formula	case	functional	remark	result
gaseous RuCp(dmpd)	name: (cyclopentadienyl)(2,4-dimethylpentadienyl)ruthenium	binary-encounter-Bethe (BEB) theory on Hartree-Fock orbitals with an ωB97M-V threshold	not checked against measurements; Hartree-Fock's electronic state may differ from DFT's	maximum of the total ionization cross section σ_ion(E) for electron collisions 33.4 Å²; electron energy at the ionization cross section maximum 74 eV
reaction Ti(CH3NCH2)(N(CH3)2)2(Cp)* → Ti(N(CH3)2)2(Cp)* + CH3NCH2* on Si-terminated C49-TiSi2(021) (axes a < c < b)	-	rev-vdW-DF2	this method missed its lab check	transition-state energy relative to the adsorbed reactant 0.98 eV
amorphous indium gallium zinc oxide with an atomic ratio of In:Ga:Zn = 2:2:1	O atom (neighbours Ga at 1.94 Å (which has 5 O), In at 2.05 Å (4 O), In at 2.17 Å (6 O), In at 2.34 Å (6 O)), melt-quench model no. 7, without defects	r2SCAN meta-GGA	not checked against measurements; a learned potential made the glass	initial-state oxygen 1s core-electron binding energy minus its mean value in the film without defects 0.52 eV
clean GaSb(110)	reaction In (adatom) + Ga (top layer) → In (top layer) + Ga (adatom) (an adatom's exchange into the top layer), 1.58 nm² cell	r2SCAN+rVV10	not checked against measurements	E_act 1.03 eV; reverse reaction barrier 0.73 eV